{"formula": "Mg2PdAu4Zn", "sg": "P4/mmm", "xc": "r2SCAN meta-GGA", "cell parameter a [Å]": 4.225, "c lattice constant [Å]": 7.392}
{"formula": "As4 Ga4 In1 P1", "sg": "Imm2", "case": "(010) surface plane, 4.0 Å film", "xc": "mTASK", "ionization potential (IP) [eV]": 5.1}
{"formula": "titanium telluride (Ti5Te4)", "sg": "I4/m", "case": "(101) surface plane, 6.9 Å film", "xc": "DFT-LDA", "remark": "doubtful: it includes the strain energy of another functional's geometry", "surface energy [J m-2]": 1.3}
{"formula": "chromium nitride (Cr4N)", "sg": "Fdd2", "case": "(010) surface plane, 9.2 Å film", "xc": "DFT-LDA", "computed band-gap energy [eV]": 0.0}
{"formula": "Pb2 Se1 Sn2 Te3", "sg": "R-3m", "case": "(10-10) surface plane, 5.1 Å film", "xc": "DFT (PBEsol)", "surface energy [J m-2]": 0.3}
{"formula": "chromium boride (Cr3B2)", "sg": "P4/mbm", "xc": "HISS", "average DOS within approximately ±0.4 eV of the Fermi level [states/eV per atom]": 0.421}
{"formula": "rhodium bismuth sulfide (RhBiS2)", "sg": "R-3m", "case": "O-on-S substitution (OS), 1 in 14", "xc": "optPBE-vdW", "average DOS within approximately ±0.4 eV of the Fermi level [states/eV per atom]": 0.272}
{"formula": "Fe5Zn intermetallic", "sg": "Cmmm", "case": "(010) surface plane, 5.9 Å film", "xc": "DFT (PBEsol)", "magnetic moment [μB per atom]": 2.1}
{"formula": "2H-copper aluminum dioxide", "sg": "P63/mmc", "case": "Br-on-O substitution (BrO), 1 in 16", "xc": "HSE06 hybrid DFT", "remark": "doubtful: the moment doesn't fit the electron count, so bands are partly filled on this k-mesh", "computed widest gap in the density of states around EF [eV]": 1.904, "computed electronic gap between occupied and empty levels [eV]": 0.000, "cell spin magnetic moment [μ_B]": 0.505, "maximum atom-resolved spin moment [μ_B]": 0.130}
{"formula": "Cd1 Cl2 F2 Rb2", "sg": "I4/mmm", "case": "(100) surface plane, 6.9 Å film", "xc": "r2SCAN meta-GGA", "ionization potential (IP) [eV]": 6.2}
{"formula": "In4N3As", "sg": "P3m1", "case": "neutral In vacancy (site 3 of 4), 32-atom cell, from the pure elements", "xc": "MS-B86bl", "remark": "doubtful", "defect formation energy [eV]": -0.2}
{"formula": "beryllium zinc sulfide (BeZnS2)", "case": "slab model of the (010) surface, about 12 Å thick ({10-10} on the underlying hexagonal axes), with Se for the outermost S", "xc": "HSEsol", "ionization potential (IP) [eV]": 6.3}
{"formula": "hafnium zirconium titanium sulfide (Hf2ZrTi2S10)", "sg": "C2/m", "case": "2D sheet, 2 layers", "xc": "r²SCAN+D3(BJ)", "ionization potential (IP) [eV]": 6.5}
{"formula": "Hf2Ta4Si3Ge", "sg": "Amm2", "xc": "DFT (PBEsol)", "average DOS within approximately ±0.4 eV of the Fermi level [states/eV per atom]": 0.304, "G_Hill [GPa]": 124.5, "aggregate Young's modulus Y (VRH) [GPa]": 308.4, "ω_max(Γ) of the simulation cell [cm^-1]": 457.0, "mixing enthalpy with respect to P4/mbm HfTa2Si2 and P4/mbm HfTa2Ge2 [meV/atom]": -0.111, "ν_VRH": 0.238}
{"formula": "rubidium actinium osmium oxide (Rb2AcOsO6)", "sg": "Fm-3m", "xc": "DFT (PBEsol)", "average DOS within approximately ±0.2 eV of the Fermi level [states/eV per atom]": 0.465, "G_Hill [GPa]": 47.75, "aggregate Young's modulus Y (VRH) [GPa]": 125.1, "C11 [GPa]": 233.4, "C12 [GPa]": 48.25, "C44 [GPa]": 29.63}
{"formula": "I2 S1 Sb2 Se1", "sg": "Pm", "case": "2D sheet, 3 layers", "xc": "TASK", "computed band-gap energy [eV]": 1.6}